DFT results

According to r2SCAN meta-GGA, orthorhombic Sc₄Ni₂In₃Si (No. 38) has a net magnetic moment of 0.0 μB/atom. According to r2SCAN+rVV10, rhombohedral KCrTe₂ (No. 166) has a calculated band gap of 0.5 eV. According to HSE06+D3, triclinic Ag₃CuTeS (No. 1) has a volume of 20 Å³/atom. At the r2SCAN+rVV10 level, SiSe3 (Pc) shows a formation energy of -0.3 eV/atom. At the r2SCAN+rVV10 level, hexagonal FeTiAsSe₂ (No. 194) shows a density of 5.74 g/cm³, an energy above competing phases of 314 meV/atom, a cohesive energy of 4.18 eV/atom and a states at Fermi level of 0.32 per eV per atom. According to r2SCAN meta-GGA, hexagonal MoRe₃C₂ (No. 187) has a formation energy of 0.0 eV/atom. At the r2SCAN meta-GGA level, ScZn2Ge3 (P6/mmm) shows a density of 6.26 g/cm³, an energy above competing phases of 272 meV/atom, a cohesive energy of 3.15 eV/atom and a states at Fermi level of 0.42 per eV per atom. At the r2SCAN meta-GGA level, monoclinic Cu₂ZrTiO₆ (No. 15) shows a density of 5.35 g/cm³ and a cohesive energy of 5.84 eV/atom.